DFT results

InScYN3(11-20) [P3m1, #156], 8.4-Å-thick slab by PBE -> mean distance to the nearest neighbour 2.195 Å, distance between the film's outermost nuclei 6.870 Å, shortest distance between two atoms 2.049 Å
CaGe2 (calcium digermanide) [P-3m1, #164], (11-20) slab, 6.1-Å-thick slab by PBE -> mean distance to the nearest neighbour 2.780 Å, distance between the film's outermost nuclei 4.623 Å, shortest distance between two atoms 2.499 Å
ScKRb2H6 [Fm-3m, #225] by PBE -> mean electronic relative permittivity 3.005
PdPtSi2(100) [Pmn21, #31], 5.4-Å-thick slab by PBE -> surface energy 1.3 J/m²
Ta4GeC3 [P-43m], neutral Ta vacancy, 64-atom cell, from the pure elements by LDA -> formation energy 3.9 eV
Si8GeC7 [Pm, #6] by GFN1-xTB (tight binding) (remark: doubtful: the cell and its end members may not have kept one structure) -> energy of mixing from SiGe and SiC in the Pm structure 30.04 meV/atom
AuYS2 [P3m1], (11-20) surface, 4.4 Å film by PBE -> ionization energy 4.9 eV
GaP (gallium phosphide), (110) slab, 13.5-Å-thick slab by vdW-DF-C09 -> electron affinity 4.3 eV; vs observed: electron affinity 3.45 eV (single crystal, (110) face, cleaved surface, approximate preliminary value, photoemission)
Ta2BP [R-3m, #166], neutral vacant tantalum site (Vac_Ta), supercell size: 28 atoms by r2SCAN -> mean outward shift of the defect site's first shell of neighbours 0.026 Å, largest shift of a host atom 0.114 Å
ZrGa3 [I4/mmm], Al substituting for Ga (site 2 of 2), 16.7% Al by r2SCAN -> density of states within about 0.4 eV of the Fermi level 0.285 states/eV per atom
ScSbSe2S, freestanding sheet by LDA (remark: doubtful) -> ionization energy 5.1 eV
Tl3AsSeS2 [Cm, #8] by PBEsol (remark: doubtful) -> mean electronic relative permittivity 12.78, long-wavelength refractive index (mean over directions) 3.574
Pb2Ca6NSe [Fm-3m, #225], chlorine on the selenium site (Cl_Se), 1 in every 4 substituted by SevenNet-0 (machine-learned potential) -> substitution energy -1.0 eV
GaCuSSe [P3m1, #156] by PBE -> density of states within about 0.2 eV of the Fermi level 0.240 states/eV per atom, mean Fermi velocity 2.399 10⁵ m/s
Pt2SnSe6 [C2/m, #12], chlorine on the selenium site (Cl_Se) (next to 3 Pt), 1 in every 18 substituted by PBE+D3(BJ) -> substitution energy 0.6 eV
L10 PdPt, at a (001) biaxial strain of -0.5% by LDA (remark: doubtful) -> density of states within about 0.4 eV of the Fermi level 1.493 states/eV per atom
Sn3In3Au3Pd5Cd [P31m, #157], distant pair by r2SCAN (remark: doubtful: the cell, or its vacuum, may be too small for this result) -> interaction energy of the pair (negative for attraction) 0.126 eV
cinnabar-type mercury telluride(10-10), 11.0-Å-thick slab by PBE -> ionization energy 5.1 eV; vs observed: HgTe (F-43m): ionisation energy 5.5 eV (photoelectric threshold)
AlPt2Mg3 [Fd-3m, #227], neutral vacant aluminum site (Vac_Al), supercell size: 24 atoms by PBE -> density of states within about 0.4 eV of the Fermi level 0.386 states/eV per atom
Al4In8P10SbAs [Cm, #8] by PET-OMat-S+D3(BJ) (machine-learned potential) -> shear modulus (Hill average) 33.18 GPa, Young's modulus (Hill average) 85.48 GPa, highest zone-centre vibration of the computed cell 429.6 cm⁻¹, energy of mixing from In4Al2P5As and In4Al2P5Sb in the Pm structure 1.434 meV/atom
In2Ga2SSe3 [P3m1] by PBE+D3(BJ) -> elastic constant C13 12.48 GPa, elastic constant C33 35.19 GPa, elastic constant C44 10.41 GPa
spinel cadmium gallate [Fd-3m, #227], neutral vacant cadmium site (Vac_Cd), supercell size: 28 atoms by HSE06 -> computed gap between filled and empty levels 1.343 eV, net spin moment of the cell 2 μB, largest spin moment on one atom 0.446 μB
HfZrN2 [P4/mmm], neutral Zr vacancy, under +1% of biaxial strain in the (001) plane, 32-atom cell by PBE -> density of states within about 0.4 eV of the Fermi level 0.304 states/eV per atom
MgCaO4 [P21/c, #14] by SevenNet-0 (machine-learned potential) -> volume 11 Å³ per atom